Computed values

In₄N₂PAs (space group Cm) / r2SCAN / mean distance from In to its nearest neighbour: 2.235 Å
Al₂In₂N₂PAs (space group Cm) / r2SCAN / mean distance from In to its nearest neighbour: 2.248 Å / mean distance from Al to its nearest neighbour: 1.936 Å